compound  space group  theory  remark  result
triclinic Nb2VTaO10  P1  PET-MAD-S 1.6+D3(BJ) (machine-learned potential)  -  bulk modulus 131 GPa
rhombohedral Ir9CeLa2  R3m  SCAN  doubtful: it includes the strain energy of another functional's geometry  formation energy -0.6 eV per atom